one-shot HSE06 on r2SCAN+rVV10 orbitals and geometries gives a free-standing (010) film of 6 cation layers cut from antipolar orthorhombic (Pbca) ZrO2 (indexed on a 10.1 × 5.3 × 5.1 Å cell, with 2 H2O taken up on each face per 51 Å² cell) (remark: the same calculation in r2SCAN+rVV10 missed its lab check; the bare film is only metastable) an energy change from the bare film (per H2O taken up, negative if favorable) of -1.862 eV. PBEsol on r2SCAN+rVV10 geometries gives a free-standing (001) film of 6 cation layers cut from antipolar orthorhombic (Pbca) HfO2 (indexed on a 10.0 × 5.2 × 5.0 Å cell, with 5 H2O taken up on each face per 52 Å² cell) (remark: the same calculation in r2SCAN+rVV10 missed its lab check; the bare film is only metastable) an energy change from the bare film (per H2O taken up, negative if favorable) of -1.361 eV. r2SCAN+rVV10 gives a freestanding (100)-oriented tetragonal Hf₀.₅Zr₀.₅O₂ (P42/nmc) thin film with a thickness of 8 cation layers (Miller indices referred to a 3.6 × 3.6 × 5.2 Å cell, alternating Hf and Zr planes, 1 O replaced by NH per 37 Å² cell on each surface) (remark: not checked against measurements; the bare film is only metastable; it may have no barrier to the lower form; only metastable) an energy change from the bare film (per O replaced by NH, taking up NH3 and giving off H2O, negative if favorable) of 0.868 eV.